Simulation summary

Compound; Case; Functional; Remark; Result
reaction Ru(Me-amd)2(CO)2* → Ru(Me-amd)(CO)2* + Me-amd* on Ru(0001) precovered with 15.7 Zn per nm²; 1.59 nm² cell, Me-amd: N,N'-dimethylacetamidinate; RPBE//rev-vdW-DF2; "DFT didn't follow the whole path; the reactant is unbound in this method, so this means little"; barrier height from the adsorbed reactant to the transition state 1.48 eV
the reaction IrCp(CO)2* → Ir(cyclo[CCHCHCHCH])(CO)2* + H* on Ir(211) precovered with 7.7 O per nm²; 1.82 nm² cell; r2SCAN+rVV10//rev-vdW-DF2; "the same calculation in rev-vdW-DF2 missed its lab check on clean surfaces' barriers; an adsorbed state may be short-lived; further bonds break past the saddle"; barrier height from the adsorbed reactant to the transition state 0.56 eV
Mo(acac)3* → Mo(acac)2* + acac* on B-precovered Mo(110) (24.0 B/nm²); 1.75 nm² cell, acac: acetylacetonate; r2SCAN+rVV10//rev-vdW-DF2; "the same calculation in rev-vdW-DF2 missed its lab check on clean surfaces' barriers; the search may have missed a lower arrangement of the layer; DFT didn't follow the whole path"; "barrier height from the adsorbed reactant to the transition state 0.31 eV; apparent activation energy relative to the gas-phase reactant -1.60 eV"
the reaction AlFI2* → AlI2* + F* on Al-terminated NiAl(100); -; r2SCAN+rVV10//rev-vdW-DF2; the same calculation in rev-vdW-DF2 missed its lab check; "barrier height from the adsorbed reactant to the transition state 0.49 eV; apparent activation energy relative to the gas-phase reactant -2.67 eV"
Si2Cl6* dissociation into SiCl2SiCl3* and Cl* on the Si-terminated (112) surface of tetragonal MoSi2 with 12.1 preadsorbed F atoms per nm²; cell cross-section 1.24 nm^2; optB88-vdW//rev-vdW-DF2; "the same calculation in rev-vdW-DF2 missed its lab check on clean surfaces' barriers; the surface itself rearranges; the layer rearranges into a higher form than its reference, and a lower one may exist; may include a further rebuilding of the surface"; "barrier height from the adsorbed reactant to the transition state 4.57 eV; apparent activation energy relative to the gas-phase reactant 3.75 eV"
reaction Rh(EtCp)(cod)* → Rh(cod)* + (EtCp)* on Rh(111) precovered with 10.2 H per nm²; 1.57 nm² cell, cod: 1,5-cyclooctadiene; optB88-vdW//rev-vdW-DF2; "the same calculation in rev-vdW-DF2 missed its lab check on clean surfaces' barriers; the path may rise further; only an estimate, as no saddle converged"; barrier height from the adsorbed reactant to the transition state 0.52 eV
the reaction CH3N(CH3)CH2CH* → CH3N(CH3)CHCH* + H* on Co/Si-terminated CoSi2(110); -; rev-vdW-DF2; this method missed its lab check; barrier height from the adsorbed reactant to the transition state 0.75 eV
the reaction SiI2N(C(CH3)(NCH(CH3)2))(CH(CH3)2)* → SiIN(C(CH3)(NCH(CH3)2))(CH(CH3)2)* + I* on Ni/Si-terminated NiSi(010) (axes b < a < c); -; RPBE//rev-vdW-DF2; may include a sideways shift of the top layer, which this method favours; barrier height from the adsorbed reactant to the transition state 0.03 eV
SiCH3* dissociating to CH3* + Si* on Al/Cu-terminated θ-CuAl2(101); -; RPBE//rev-vdW-DF2; -; barrier height from the adsorbed reactant to the transition state 1.09 eV
the reaction AlH2(EtCp)* → AlH2* + (EtCp)* on Al/Ru-terminated RuAl(110); -; RPBE//rev-vdW-DF2; "an adsorbate's ring lies on the surface, and has nearly left its metal; close to its periodic image, so may depend on the cell's size; the barrier may be too low, as DFT didn't follow the whole path"; barrier height from the adsorbed reactant to the transition state 1.08 eV